Simulation summary

| Compound | Space group | Theory | Result |
|---|---|---|---|
| Y₂AsP | R-3m | r²SCAN | average Bader volume of Y 15.3 Å^3; average Bader volume of As 33.1 Å^3; average Bader volume of P 31.5 Å^3 |
| NaGeTeO₅ | C2/c | r²SCAN | germanium 4s density of states at the Fermi energy per eV per germanium atom 0.005; germanium 4p density of states at the Fermi energy per eV per germanium atom 0.020; tellurium 5s density of states at the Fermi energy per eV per tellurium atom 0.17; tellurium 5p density of states at the Fermi energy per eV per tellurium atom 0.025; oxygen 2p density of states at the Fermi energy per eV per oxygen atom 0.059 |
| MgPuF₅ | C2/c | r²SCAN | net magnetization 0.00 μB per atom |
| Rh₂RuO₆ | P4₂/mnm | r²SCAN | incompressibility 266 GPa |